DFT results

Q: What does DFT (r2SCAN) give for a (1 1 0)-oriented MgSc5Pt4 surface (P4/mmm) (film thickness 9.4 Å)?
A: The surface energy σ is 1.2 J/m2.

Task: estimate the PET-OMAD-S (machine-learned potential) result for a (1 0 0)-oriented WRh2Cu surface (I4/mmm) (film thickness 5.8 Å).
Answer: surface energy σ 2.7 J/m2

Q: What does SevenNet-0 (machine-learned potential) give for a (10-10)-oriented V2FePt6 surface (P-62m) (film thickness 12.7 Å) (remark: not the ground state)?
A: The surface energy σ is 1.5 J/m2.

Q: What does r²SCAN+rVV10 give for a (1 1 0)-oriented full-Heusler HfNi2Sn surface (film thickness 6.6 Å)?
A: The surface energy σ is 1.9 J/m2.